First-principles data

Compound	Case	Functional	Remark	Result
bare TiN(100)	reaction [C2H5O]* + Mo(CO)6 → [C2H5O]Mo(CO)5* + CO at a full inhibitor layer of ethanol (bound by EtOH → C2H5O* + ½ H2; 6.7 per nm²), 1.78 nm² cell, gas at 10 Pa	transition-state theory on optB88-vdW//r2SCAN+rVV10	not checked against measurements; from a constrained structure, not a true saddle; its electronic state is in doubt; with estimated vibrations	log k (base 10, k in s⁻¹) for the surface reaction from the adsorbed state at 250 °C -31.2
amorphous SiO₂ with 4.1 OH/nm²	reaction O-H* + HfCl4 → O-HfCl3* + HCl at a full inhibitor layer of (tert-butyl)(dimethylamino)dimethylsilane (bound by SiMe2(tBu)(NMe2) + H* → SiC6H15* + C2H7N; 2.1 per nm²), simulation cell cross-section 1.45 nm²	HSE06-D3(BJ)//r2SCAN+rVV10	not checked against measurements; one patch of a glass that a learned potential made; the slab has a lower form	transition-state energy relative to the separated reactants 0.02 eV; reaction barrier from the adsorbed state 0.85 eV; increase in TS energy caused by the inhibitor, relative to the uninhibited surface, each at its best site 0.75 eV; reaction energy to the adsorbed products, relative to the separated reactants -0.20 eV; ΔE, separated reactants → separated products -0.03 eV
amorphous HfO₂ with 6.7 OH/nm²	reaction GaCl3 → GaCl2* + Cl*, simulation cell cross-section 1.19 nm²	HSE06-D3(BJ)//r2SCAN+rVV10	not checked against measurements; one patch of a glass that a learned potential made; other bonds change too	reaction energy to the adsorbed products, relative to the separated reactants -2.21 eV
bare (101̄0) face of ruthenium	reaction MoOCl4 → MoOCl3* + Cl*, simulation cell cross-section 0.92 nm²	rev-vdW-DF2//r2SCAN+rVV10	r2SCAN+rVV10 missed its lab check on barriers; its electronic state is in doubt; other bonds change too; r2SCAN+rVV10's magnetism here may be an artefact	transition-state energy relative to the separated reactants -5.68 eV
(2×1)-O/W(110) with 1/2 ML of O at 3-fold sites	reaction RuCp2 → C10H9Ru* + H* (by C-H scission, on the surface's metal atoms; RuCp2 = bis(cyclopentadienyl)ruthenium), simulation cell cross-section 1.13 nm²	optB88-vdW//r2SCAN+rVV10	not checked against measurements	reaction energy to the adsorbed products, relative to the separated reactants -0.87 eV